Computed values

CrNi4Zr [F-43m, cubic], Ta incorporated on the Zr sublattice (Ta_Zr), sublattice concentration 1/4 by OFR2 (remark: not the ground state; doubtful: it includes the strain energy of another functional's geometry) → substitutional energy 0.68 eV
Ba2HoTaO6 [I4/m], (100) surface, 5.9 Å film by CHGNet 0.3.0 (machine-learned potential) (remark: doubtful) → γ_surf 0.78 J/m²